gas-phase reaction Hf(MeCp)2(CH3)2 + Si(NH2)4 → Hf(MeCp)(CH3)2(NH2) + Si(NH2)3(cyclo[C(CH3)CHCHCHCH]), second reactant: a molecular model of an amino group; surface modeled: silicon nitride / ωB97X-D3(BJ) / molar reaction entropy Δ_rS at T = 298 K and p = 1 bar 70.9 J/(mol K) / change in zero-point energy on reaction -15.1 kJ/mol
protolytic elimination of CH4 from SiH(CH3)2(NH2) + NH3 to form SiH(CH3)(NH2)2 in the gas phase / ωB97X-D3(BJ) / molar reaction entropy Δ_rS at T = 298 K and p = 1 bar -4.6 J/(mol K) / change in zero-point energy on reaction -0.2 kJ/mol
gas-phase abstraction Cu(P(CH3)3)(acac) + O → Cu(P(CH2)(CH3)2)(acac) + OH, acac: acetylacetonate / ωB97X-D3(BJ) / molar reaction entropy Δ_rS at T = 298 K and p = 1 bar 19.4 J/(mol K) / change in zero-point energy on reaction -11.5 kJ/mol
the gas-phase oxygen transfer NbCp(CO)3 + N2O → NbOCp(CO)3 + N2 / ωB97X-D3(BJ) / molar reaction entropy Δ_rS at T = 298 K and p = 1 bar 7.7 J/(mol K) / change in zero-point energy on reaction -9.5 kJ/mol
the gas-phase ligand exchange Ta(N(CH3)2)5 + SiH2Cl2 → Ta(N(CH3)2)4Cl + SiH2ClN(CH3)2 / ωB97X-D3(BJ) / molar reaction entropy Δ_rS at T = 298 K and p = 1 bar 44.3 J/(mol K) / change in zero-point energy on reaction -0.4 kJ/mol
insertion GeH4(g) + SiF2(g) → GeH3SiHF2(g) / ωB97X-D3(BJ) / molar reaction entropy Δ_rS at T = 298 K and p = 1 bar -132.8 J/(mol K) / change in zero-point energy on reaction 10.2 kJ/mol
protolytic elimination of HCl from Ti(CH3)Cl3 + HCOOH to form Ti(HCOO)(CH3)Cl2 in the gas phase / ωB97X-D3(BJ) / molar reaction entropy Δ_rS at T = 298 K and p = 1 bar -15.2 J/(mol K) / change in zero-point energy on reaction -11.2 kJ/mol
insertion WBr5(g) + SiHCl(g) → W(SiHBrCl)Br4(g) / ωB97X-D3(BJ) (remark: the bond is only partly broken in the product) / molar reaction entropy Δ_rS at T = 298 K and p = 1 bar -178.0 J/(mol K) / change in zero-point energy on reaction 11.4 kJ/mol
insertion TaBr5(g) + GeH2(g) → Ta(GeH2Br)Br4(g) / ωB97X-D3(BJ) (remark: the bond is only partly broken in the product) / molar reaction entropy Δ_rS at T = 298 K and p = 1 bar -159.3 J/(mol K) / change in zero-point energy on reaction 14.6 kJ/mol
gas-phase protolysis Pt(CH3)2(cod) + CH3CH(CH3)OH → Pt(CH3CH(CH3)O)(CH3)(cod) + CH4, cod: 1,5-cyclooctadiene / ωB97X-D3(BJ) / molar reaction entropy Δ_rS at T = 298 K and p = 1 bar -50.0 J/(mol K) / change in zero-point energy on reaction -1.9 kJ/mol
vapor-phase conversion of B(CH3)3 and SiCl(CH3)3 into BCl(CH3)2 and Si(CH3)4 by exchange of ligands / ωB97X-D3(BJ) / molar reaction entropy Δ_rS at T = 298 K and p = 1 bar -5.7 J/(mol K) / change in zero-point energy on reaction 0.4 kJ/mol
protolytic elimination of HF from RuF5 + HCl to form RuClF4 in the gas phase / ωB97X-D3(BJ) / molar reaction entropy Δ_rS at T = 298 K and p = 1 bar -4.6 J/(mol K) / change in zero-point energy on reaction 4.2 kJ/mol
gas-phase reaction Ir(C5Me5)(C2H4)2 + NH3 → Ir(NH2)(C2H4)2 + C5Me5H / PBE0-D3(BJ) (remark: not checked against measurements) / ΔS of reaction at T = 298 K and p = 1 bar 52 J/(mol K)
vapor-phase conversion of HfH2Cl2 and AlH3 into HfH3Cl and AlH2Cl by exchange of ligands / ωB97X-D3(BJ) / molar reaction entropy Δ_rS at T = 298 K and p = 1 bar 9.2 J/(mol K) / change in zero-point energy on reaction 0.8 kJ/mol
gas-phase protolysis SiH2(N(CH3)2)(OCH3) + CH3OH → SiH(N(CH3)2)(OCH3)2 + H2 / ωB97X-D3(BJ) / molar reaction entropy Δ_rS at T = 298 K and p = 1 bar -46.9 J/(mol K) / change in zero-point energy on reaction -17.4 kJ/mol
vapor-phase conversion of PtHF5 and BH3 into PtH2F4 and BH2F by exchange of ligands / ωB97X-D3(BJ) (remark: a species has a lower, rearranged form) / molar reaction entropy Δ_rS at T = 298 K and p = 1 bar 14.5 J/(mol K) / change in zero-point energy on reaction 8.1 kJ/mol
the gas-phase reaction Al(CH3CH(CH3)O)(CH3)2 + SiH3OH → Al(CH3CH(CH3)O)(OSiH3)(CH3) + CH4, second reactant: a molecular model of a lone silanol, in its smallest model; surface modeled: silica / ωB97X-D3(BJ) / molar reaction entropy Δ_rS at T = 298 K and p = 1 bar -49.8 J/(mol K)
protolytic elimination of C2H6 from Ga(C2H5)2(CH3O) + CH3OH to form Ga(C2H5)(CH3O)2 in the gas phase / ωB97X-D3(BJ) / molar reaction entropy Δ_rS at T = 298 K and p = 1 bar -11.5 J/(mol K) / change in zero-point energy on reaction 1.7 kJ/mol
gas-phase protolysis Ni(CH2CHCH2)Cp + H2O2 → Ni(OOH)Cp + CH3CHCH2 / ωB97X-D3(BJ) / molar reaction entropy Δ_rS at T = 298 K and p = 1 bar 43.2 J/(mol K) / change in zero-point energy on reaction -3.1 kJ/mol
the gas-phase abstraction Pt(MeCp)(CH3)3 + CF3 → Pt(MeCp)(CH2)(CH3)2 + CHF3 / ωB97X-D3(BJ) / molar reaction entropy Δ_rS at T = 298 K and p = 1 bar 0.0 J/(mol K) / change in zero-point energy on reaction -2.1 kJ/mol
Rh(Me-amd)(CO)2(g) + Br(g) → Rh(CH3NC(CH3)NCH2)(CO)2(g) + HBr(g), Me-amd: N,N'-dimethylacetamidinate / ωB97X-D3(BJ) / molar reaction entropy Δ_rS at T = 298 K and p = 1 bar 17.1 J/(mol K) / change in zero-point energy on reaction -16.4 kJ/mol
gas-phase abstraction reaction of Al(CH3)2Cl with CF3 to give Al(CH2)(CH3)Cl and CHF3 / ωB97X-D3(BJ) / molar reaction entropy Δ_rS at T = 298 K and p = 1 bar -5.6 J/(mol K) / change in zero-point energy on reaction 2.1 kJ/mol
gas-phase ligand exchange Rh(acac)(cod) + AlI3 → Rh(cod)I + Al(acac)I2, acac: acetylacetonate, cod: 1,5-cyclooctadiene / ωB97X-D3(BJ) / molar reaction entropy Δ_rS at T = 298 K and p = 1 bar 17.3 J/(mol K) / change in zero-point energy on reaction 0.2 kJ/mol
the gas-phase oxidative addition Pt(CH3)2(cod) + H2S → PtH(CH3)2(cod)(SH), cod: 1,5-cyclooctadiene / ωB97X-D3(BJ) (remark: the path may end in a higher isomer of the product) / molar reaction entropy Δ_rS at T = 298 K and p = 1 bar -156.4 J/(mol K) / change in zero-point energy on reaction 15.7 kJ/mol
gas-phase metathesis of IrH(CO)4 with SiH3N(CH3)2 to form Ir(N(CH3)2)(CO)4 and SiH4 / ωB97X-D3(BJ) / molar reaction entropy Δ_rS at T = 298 K and p = 1 bar -34.6 J/(mol K) / change in zero-point energy on reaction -5.8 kJ/mol
the gas-phase ligand exchange InH(CH3)2 + BH3 → InH2(CH3) + BH2CH3 / ωB97X-D3(BJ) / molar reaction entropy Δ_rS at T = 298 K and p = 1 bar 17.0 J/(mol K) / change in zero-point energy on reaction 0.1 kJ/mol
gas-phase reaction Hf(nPr)(OMe)3 → Hf(OMe)3 + nPr / PBE0-D3(BJ) (remark: not checked against measurements) / ΔS of reaction at T = 298 K and p = 1 bar 195 J/(mol K)
vapor-phase conversion of TiH3Cl and AlH3 into TiH4 and AlH2Cl by exchange of ligands / ωB97X-D3(BJ) / molar reaction entropy Δ_rS at T = 298 K and p = 1 bar -1.7 J/(mol K) / change in zero-point energy on reaction -0.9 kJ/mol
gas-phase ligand exchange Rh(hfac)(CO)2 + SiH(CH3)3 → RhH(CO)2 + Si(CH3)3(OC(CF3)(CHC(CF3)(O))), hfac: hexafluoroacetylacetonate / ωB97X-D3(BJ) / molar reaction entropy Δ_rS at T = 298 K and p = 1 bar 43.8 J/(mol K) / change in zero-point energy on reaction -6.7 kJ/mol
gas-phase ligand exchange MnCp2 + AlCl3 → MnCpCl + AlCpCl2 / ωB97X-D3(BJ) (remark: a ground state's spin is unsure) / molar reaction entropy Δ_rS at T = 298 K and p = 1 bar 7.3 J/(mol K) / change in zero-point energy on reaction 4.4 kJ/mol
protolytic elimination of HCl from Hf(OH)Cl3 + H2O to form Hf(OH)2Cl2 in the gas phase / ωB97X-D3(BJ) / molar reaction entropy Δ_rS at T = 298 K and p = 1 bar 6.4 J/(mol K) / change in zero-point energy on reaction -8.7 kJ/mol
gas-phase ligand exchange Pt(MeCp)(CH3)3 + Al(C2H5)3 → Pt(C2H5)(MeCp)(CH3)2 + Al(C2H5)2(CH3) / ωB97X-D3(BJ) / molar reaction entropy Δ_rS at T = 298 K and p = 1 bar 2.8 J/(mol K) / change in zero-point energy on reaction 0.4 kJ/mol